Simulation summary

r²SCAN predicts that InGa<sub>5</sub>B<sub>2</sub>N<sub>8</sub> (R3m, No. 160) has an orientationally averaged effective hole mass (harmonic average) of 0.680 mₑ.
r²SCAN predicts that Ga2SeTeS (Cc) has an orientationally averaged effective hole mass (harmonic average) of 0.913 mₑ, an ω<sub>max</sub>(Γ) of the simulation cell of 310.0 1/cm and a mixing energy relative to Ga<sub>2</sub>SeTe<sub>2</sub> and Ga<sub>2</sub>SeS<sub>2</sub> in the Imm2 structure of 20.28 meV/atom.
r²SCAN gives BiCuHfS<sub>4</sub> (Imma, No. 74) an orientationally averaged effective hole mass (harmonic average) of 0.626 mₑ.
r2SCAN+D3(BJ) gives InPS<sub>3</sub> (Cmc2<sub>1</sub>, No. 36) an orientationally averaged effective hole mass (harmonic average) of 0.584 mₑ.
LDA gives Li<sub>2</sub>TlPBr<sub>6</sub> (R-3, No. 148) an orientationally averaged effective hole mass (harmonic average) of 0.371 mₑ.
r²SCAN predicts that Sc<sub>4</sub>In<sub>3</sub>N<sub>7</sub> (Immm, No. 71) (remark: doubtful) has an orientationally averaged effective hole mass (harmonic average) of 0.491 mₑ.
LDA (VWN) gives Zn2HfTiN4 (P2/m) (remark: doubtful) an orientationally averaged effective hole mass (harmonic average) of 0.345 mₑ.
WC predicts that LiCa<sub>2</sub>NS (P4/mmm, No. 123) (remark: doubtful) has an orientationally averaged effective hole mass (harmonic average) of 0.438 mₑ.
HSE predicts that GdGaO<sub>3</sub> (C2/m, No. 12) (remark: doubtful) has an orientationally averaged effective hole mass (harmonic average) of 2.224 mₑ.
GGA-PBEsol predicts that ZnSc<sub>2</sub>ZrN<sub>4</sub> (I-4, No. 82) has an orientationally averaged effective hole mass (harmonic average) of 1.946 mₑ, a polycrystalline shear modulus in the Voigt-Reuss-Hill approximation of 44.03 GPa, an aggregate Young's modulus Y (VRH) of 120.1 GPa, a second-order elastic constant C<sub>11</sub> of 181.7 GPa and a second-order elastic constant C<sub>12</sub> of 133.5 GPa.
r2SCAN+D3(BJ) predicts that Hg<sub>3</sub>Zn<sub>3</sub>Se<sub>3</sub>STe<sub>2</sub> (Cm, No. 8) has an orientationally averaged effective hole mass (harmonic average) of 0.138 mₑ and a mixing energy relative to Hg<sub>3</sub>Zn<sub>3</sub>Se<sub>4</sub>Te<sub>2</sub> and Hg<sub>3</sub>Zn<sub>3</sub>S<sub>4</sub>Te<sub>2</sub> in the Cm structure of -3.886 meV/atom.
mBJ predicts that YGaO<sub>3</sub> (R3c, No. 161) has an orientationally averaged effective hole mass (harmonic average) of 2.529 mₑ.